Calculated properties

Crystal, Case, Functional, Remark, Result
amorphous In-Ga-Zn oxide (In:Ga:Zn = 3:2:1), "In atom (bonded to 6 O at 2.13 to 2.28 Å), defect-free, quenched sample 3", r²SCAN with semicore states, "such values missed their lab check, which had only other elements; a learned potential made the glass", quadrupole coupling C_Q of ¹¹⁵In -116 MHz
In2O3 (amorphous), "In atom (bonded to 6 O; 2.25 Å from the defect) at an O vacancy holding one H (charge +1; as H on metal; the missing O was bonded to 4 In; nearest metals In at 1.9 Å, In at 2.2 Å, In at 2.2 Å, In at 2.7 Å and In at 3.4 Å)", HSE06 on r²SCAN geometries, "such values missed their lab check, which had only other elements; a learned potential made the glass", quadrupole coupling C_Q of ¹¹⁵In 208 MHz
amorphous In-Zn-O with In:Zn = 1:2, "In atom (bonded to 6 O; 3.29 Å from the defect) at an O vacancy with two H 4.3 Å away (charge 0; as two H on metals; the missing O was bonded to 4 In; the metals nearest to the vacant site are In at 2.2 Å, In at 2.7 Å, In at 2.7 Å, In at 2.9 Å and Zn at 3.0 Å)", r2SCAN meta-GGA, "such values missed their lab check, which had only other elements; a learned potential made the glass; includes a lasting rearrangement of the glass", quadrupole coupling C_Q of ¹¹⁵In -221 MHz; field-gradient asymmetry η 0.58
amorphous 4:1:1 indium-gallium-zinc oxide, "In atom (neighbours O at 2.13, 2.14, 2.14, 2.23 and 2.27 Å; nearest metal Ga at 3.02 Å; 2.33 Å from the defect) at an O vacancy (charge +2; the missing O was bonded to 2 In and 1 Ga; nearest metals In at 2.3 Å, Ga at 2.6 Å, In at 2.8 Å, Zn at 3.0 Å and In at 3.8 Å)", r2SCAN meta-GGA, "such values missed their lab check, which had only other elements; a learned potential made the glass", quadrupole coupling C_Q of ¹¹⁵In 308 MHz; field-gradient asymmetry η 0.32
amorphous In-Zn-O with In:Zn = 1:1, "In atom (bonded to 6 O at 2.09 to 2.59 Å), defect-free, quenched sample 5", r²SCAN with semicore states, "such values missed their lab check, which had only other elements; a learned potential made the glass", quadrupole coupling C_Q of ¹¹⁵In -253 MHz
amorphous In-Zn-O with In:Zn = 5:1, "In atom (bonded to 5 O; 3.33 Å from the defect) at an O vacancy holding two H (charge +2; as one H on metal and a hydroxyl; the missing O was bonded to 3 In; nearest metals In at 1.9 Å, In at 2.2 Å, In at 2.7 Å, In at 3.1 Å and In at 3.3 Å)", r2SCAN meta-GGA, "such values missed their lab check, which had only other elements; a learned potential made the glass", quadrupole coupling C_Q of ¹¹⁵In -144 MHz; field-gradient asymmetry η 0.54
amorphous In-Ga-O with In:Ga = 1:5, "In atom (bonded to 5 O; 3.88 Å from the defect) at an O vacancy (charge +2; the missing O was bonded to 1 In and 2 Ga; nearest metals Ga at 1.9 Å, In at 2.2 Å, Ga at 2.3 Å, Ga at 3.2 Å and Ga at 3.3 Å)", HSE06 on r²SCAN geometries, "such values missed their lab check, which had only other elements; a learned potential made the glass; the sign means little, as η is near 1", quadrupole coupling C_Q of ¹¹⁵In 211 MHz
amorphous In-Ga-O with In:Ga = 1:2, "In atom (bonded to 6 O at 2.11 to 2.41 Å), defect-free, quenched sample 7", LAK on r²SCAN geometries, "such values missed their lab check, which had only other elements; a learned potential made the glass; the sign means little, as η is near 1", quadrupole coupling C_Q of ¹¹⁵In -137 MHz
amorphous In-Ga-O with In:Ga = 3:1, "In atom (neighbours O at 2.07, 2.15, 2.19, 2.29 and 2.32 Å; H at 1.86 Å; nearest metal In at 3.13 Å; 1.86 Å from the defect) at an O vacancy with one H 3.2 Å away (charge -1; as H on metal; the missing O was bonded to 4 In; the metals nearest to the vacant site are In at 1.8 Å, In at 1.8 Å, In at 2.4 Å, In at 3.8 Å and In at 3.8 Å)", LAK on r²SCAN geometries, "such values missed their lab check, which had only other elements; a learned potential made the glass; metals trap two of the electrons, and in HSE06 such forms are almost never as stable as charge +1", quadrupole coupling C_Q of ¹¹⁵In -210 MHz; field-gradient asymmetry η 0.48
amorphous In-Ga-O with In:Ga = 1:1, "In atom (bonded to 5 O at 2.05 to 2.17 Å), defect-free, quenched sample 5", LAK on r²SCAN geometries, "such values missed their lab check, which had only other elements; a learned potential made the glass; the sign means little, as η is near 1", quadrupole coupling C_Q of ¹¹⁵In 95 MHz
amorphous In-Ga-Zn oxide (In:Ga:Zn = 5:1:6), "In atom (bonded to 5 O; 3.16 Å from the defect) at interstitial H (charge +1; as a hydroxyl; nearest metals Ga at 2.4 Å, In at 2.6 Å, Zn at 2.9 Å, In at 3.1 Å and In at 3.2 Å)", LAK on r²SCAN geometries, "such values missed their lab check, which had only other elements; a learned potential made the glass", quadrupole coupling C_Q of ¹¹⁵In 297 MHz
amorphous 1:1:2 indium-gallium-zinc oxide, "In atom (with a share of the trapped electrons; neighbours O at 2.14, 2.24, 2.25 and 2.50 Å; nearest metal Zn at 2.92 Å; 3.23 Å from the defect) at interstitial H (charge -1; as a hydroxyl; nearest metals Zn at 2.4 Å, Zn at 2.5 Å, Zn at 2.5 Å, Ga at 2.5 Å and Zn at 2.9 Å)", HSE06 on r²SCAN geometries, "such values missed their lab check, which had only other elements; a learned potential made the glass; it may ionize in a larger cell; metals trap two of the electrons, and in HSE06 such forms are almost never as stable as charge +1", quadrupole coupling C_Q of ¹¹⁵In -302 MHz; field-gradient asymmetry η 0.29